Within GGA-PBEsol, MnSi2P4 in #8 is found to have a site magnetic moment (max.) of 0.83 μ_B, a magnetization of 0.10 T, a magnitude of the spin polarization at the Fermi level of 59 % and an E(lowest non-FM order) − E(FM) of 27 meV per magnetic atom.